Simulation summary

Q: What does DFT-r2SCAN give for interstitial Cl at the Ti5Si3(0001)/Si0.5Ge0.5(111) interface (sheet concentration of 0.63×10¹⁴ atoms/cm²) (remark: the contact is strongly strained; an idealized interface; this method failed its lab check)?
A: The ΔE_seg (Si0.5Ge0.5 bulk → interface) is -1.58 eV and the ΔE_seg (Ti5Si3 bulk → interface) is 2.80 eV.

Task: estimate the DFT-r2SCAN result for Pd_Ti at the C49-TiSi2(131)/Si(111) interface (sheet concentration of 0.65×10¹⁴ atoms/cm²) (remark: another sort of site lies lower; a nearly equal site gives another shift; an idealized interface; this method failed its lab check).
Answer: E_interface − E_bulk(C49-TiSi2) of the dopant -2.03 eV and ΔSBH for electrons (doped − undoped) -0.05 eV

Q: What does DFT-HSE06 give for Pd in place of Ti at the interface of TiSi(101) on Si(001) (1.69×10¹⁴ per cm²) (remark: another sort of site lies lower; a lone dopant may differ; an idealized interface; the same calculation in r2SCAN failed its lab check)?
A: The ΔE_seg (TiSi bulk → interface) is 0.01 eV and the ΔSBH for electrons (doped − undoped) is 0.00 eV.

Q: What does DFT-HSE06 give for PtSi(110) contact on Si0.5Ge0.5(111) with Al at the Ge or Si site of the interface (sheet concentration of 1.25×10¹⁴ atoms/cm²) (remark: an idealized interface; the same calculation in r2SCAN failed its lab check)?
A: The ΔE_seg (Si0.5Ge0.5 bulk → interface) is -1.84 eV, the ΔE_seg (PtSi bulk → interface) is 0.05 eV and the site-energy difference ΔE (PtSi interior − Si0.5Ge0.5 interior) is -1.89 eV.

Q: What does DFT-r2SCAN give for the Si0.5Ge0.5/Si(110) interface containing O interstitials (sheet concentration of 1.19×10¹⁴ atoms/cm²) (remark: the alloy is an ordered stand-in)?
A: The segregation energy relative to bulk silicon is -0.19 eV, the ΔE_seg (Si0.5Ge0.5 bulk → interface) is 0.02 eV, the partition energy ΔE_part (Si0.5Ge0.5 − Si) is -0.21 eV and the change in ΔE_v and ΔE_c (Si0.5Ge0.5 − Si) is 0.00 eV.

Task: estimate the DFT-r2SCAN result for the Ge/Si0.25Ge0.75(001) heterojunction with an interfacial Ge or Si atom replaced by Sb (sheet concentration of 1.59×10¹⁴ atoms/cm²) (remark: the alloy is an ordered stand-in).
Answer: ΔE_seg (Si0.25Ge0.75 bulk → interface) 0.01 eV, segregation energy relative to bulk germanium -0.03 eV and energy to move the impurity from the Si0.25Ge0.75 interior to the germanium interior 0.05 eV

Q: What does DFT-r2SCAN give for substitutional Co on the Pt site at the PtSi(110)/Si(111) interface (sheet concentration of 0.65×10¹⁴ atoms/cm²) (remark: an idealized interface; this method failed its lab check)?
A: The ΔE_seg (PtSi bulk → interface) is 0.33 eV and the ΔSBH for electrons (doped − undoped) is 0.03 eV.

Q: What does DFT-HSE06 give for O as an interstitial at the interface of CoSi2(001) on Si(001), sevenfold (1.69×10¹⁴ per cm²) (remark: another sort of site lies lower; the contact is strongly strained; a lone dopant may differ; an idealized interface; the same calculation in r2SCAN failed its lab check)?
A: The segregation energy relative to bulk silicon is -0.36 eV, the ΔE_seg (CoSi2 bulk → interface) is -1.51 eV and the partition energy ΔE_part (CoSi2 − Si) is 1.15 eV.

Task: estimate the DFT-r2SCAN result for Sn in place of Si at the interface of CoSi2(001) on Si(001), with half a plane of Co (1.69×10¹⁴ per cm²) (remark: the contact is strongly strained; an idealized interface; this method failed its lab check).
Answer: segregation energy relative to bulk silicon -0.33 eV, ΔE_seg (CoSi2 bulk → interface) -1.23 eV and partition energy ΔE_part (CoSi2 − Si) 0.90 eV

Task: estimate the DFT-r2SCAN result for Cu in an interstitial site at the interface between NiGe(001) and the Ge(001) substrate (sheet concentration of 1.03×10¹⁴ atoms/cm²) (remark: another sort of site lies lower; the contact is strongly strained; an idealized interface; this method failed its lab check).
Answer: segregation energy relative to bulk germanium -1.93 eV, ΔE_seg (NiGe bulk → interface) -1.10 eV and partition energy ΔE_part (NiGe − Ge) -0.82 eV

Task: estimate the DFT-r2SCAN result for N substituting for Ge at the NiGe(001)/Ge(001) interface (sheet concentration of 1.03×10¹⁴ atoms/cm²) (remark: another sort of site lies lower; the contact is strongly strained; the reference site may not be converged; an idealized interface; this method failed its lab check).
Answer: segregation energy relative to bulk germanium -1.88 eV, ΔE_seg (NiGe bulk → interface) -2.20 eV and partition energy ΔE_part (NiGe − Ge) 0.32 eV

Task: estimate the DFT-r2SCAN result for O in place of As at the interface of AlAs on GaAs(001) (1.56×10¹⁴ per cm²) (remark: a nearly equal site gives another shift).
Answer: ΔE_seg (GaAs bulk → interface) -1.02 eV, ΔE_seg (AlAs bulk → interface) -0.03 eV, site-energy difference ΔE (AlAs interior − GaAs interior) -0.98 eV and band offset shift (AlAs − GaAs) 0.03 eV

Q: What does DFT-HSE06 give for Ga-for-In substitution at the TiN/InP interface, TiN(001) ∥ InP(001) (sheet concentration of 1.43×10¹⁴ atoms/cm²) (remark: an idealized interface; the same calculation in r2SCAN failed its lab check on Si and Ge)?
A: The ΔE_seg (InP bulk → interface) is -0.20 eV.

Task: estimate the DFT-r2SCAN result for O as an interstitial at the interface of NiSi(001) on Si(001) (0.56×10¹⁴ per cm²) (remark: another sort of site lies lower; the contact is strongly strained; an idealized interface; this method failed its lab check).
Answer: segregation energy relative to bulk silicon -0.99 eV and ΔE_seg (NiSi bulk → interface) -3.15 eV

Task: estimate the DFT-HSE06 result for CoSi2(001)/Si(001) interface, sevenfold-coordinated structure, with Mo substituted for Co (sheet concentration of 1.69×10¹⁴ atoms/cm²) (remark: another sort of site lies lower; the contact is strongly strained; a lone dopant may differ; an idealized interface; the same calculation in r2SCAN failed its lab check).
Answer: ΔE_seg (CoSi2 bulk → interface) -0.68 eV

Q: What does DFT-HSE06 give for substitutional Zr on the Ti site at the TiSi(111)/Si(001) interface (sheet concentration of 1.12×10¹⁴ atoms/cm²) (remark: an idealized interface; the same calculation in r2SCAN failed its lab check)?
A: The ΔE_seg (TiSi bulk → interface) is -0.43 eV and the ΔSBH for electrons (doped − undoped) is -0.01 eV.

Q: What does DFT-HSE06 give for NiSi(010)/Si(001) interface with S substituted for Si (sheet concentration of 1.69×10¹⁴ atoms/cm²) (remark: a nearly equal site gives another shift; this method puts another site lower; an idealized interface; the same calculation in r2SCAN failed its lab check)?
A: The segregation energy relative to bulk silicon is -1.54 eV, the ΔE_seg (NiSi bulk → interface) is -1.15 eV, the partition energy ΔE_part (NiSi − Si) is -0.38 eV and the ΔSBH for electrons (doped − undoped) is -0.27 eV.

Q: What does DFT-r2SCAN give for HfSi2(010)/Si(001) interface with P substituted for Si (sheet concentration of 0.42×10¹⁴ atoms/cm²) (remark: the contact is strongly strained; an idealized interface; this method failed its lab check)?
A: The segregation energy relative to bulk silicon is -0.77 eV and the ΔE_seg (HfSi2 bulk → interface) is -0.22 eV.

Task: estimate the DFT-r2SCAN result for interstitial nickel at a rough SiO2/Si(001) interface (sheet concentration of 0.42×10¹⁴ atoms/cm²) (remark: an idealized interface; this method failed its lab check).
Answer: segregation energy relative to bulk silicon -0.17 eV and ΔV_dopant (electron energy, SiO2 − Si) 0.00 eV

Task: estimate the DFT-r2SCAN result for the Si0.5Ge0.5/Si(111) heterostructure with an interfacial Ge or Si atom replaced by P (sheet concentration of 0.65×10¹⁴ atoms/cm²) (remark: the alloy is an ordered stand-in).
Answer: segregation energy relative to bulk silicon 0.01 eV and ΔE_seg (Si0.5Ge0.5 bulk → interface) -0.03 eV

Task: estimate the DFT-r2SCAN result for S substituting for Si at the PtSi(001)/Si(001) interface (sheet concentration of 0.84×10¹⁴ atoms/cm²) (remark: another sort of site lies lower; the reference site may not be converged; an idealized interface; this method failed its lab check).
Answer: segregation energy relative to bulk silicon -2.09 eV, ΔE_seg (PtSi bulk → interface) -2.56 eV and partition energy ΔE_part (PtSi − Si) 0.47 eV

Task: estimate the DFT-HSE06 result for Cl as an interstitial at the interface of SiO2 on Si0.5Ge0.5(001) (1.62×10¹⁴ per cm²) (remark: a nearly equal site gives another shift; an idealized interface; this method failed its lab check).
Answer: ΔE_seg (Si0.5Ge0.5 bulk → interface) -2.21 eV and electron potential energy step due to the dopant, SiO2 side minus Si0.5Ge0.5 side 0.18 eV

Q: What does DFT-r2SCAN give for the Si0.5Ge0.5/Ge(001) interface containing Li interstitials (sheet concentration of 1.55×10¹⁴ atoms/cm²) (remark: the alloy is an ordered stand-in)?
A: The segregation energy relative to bulk germanium is -0.07 eV, the ΔE_seg (Si0.5Ge0.5 bulk → interface) is 0.11 eV and the partition energy ΔE_part (Si0.5Ge0.5 − Ge) is -0.18 eV.

Task: estimate the DFT-r2SCAN result for TiGe2(010)/Ge(001) interface with Se substituted for Ge (sheet concentration of 1.24×10¹⁴ atoms/cm²) (remark: the contact is strongly strained; the reference site may not be converged; an idealized interface; this method failed its lab check).
Answer: segregation energy relative to bulk germanium -2.68 eV, ΔE_seg (TiGe2 bulk → interface) -0.88 eV and partition energy ΔE_part (TiGe2 − Ge) -1.81 eV